Computed values

Ga₆Au₅Ag₃ (Amm2) by MACE-MPA-0 (machine-learned potential) (remark: doubtful: it relaxed to a cell whose proportions differ from the given one's by over 8%) → heat of formation -0.06 eV per atom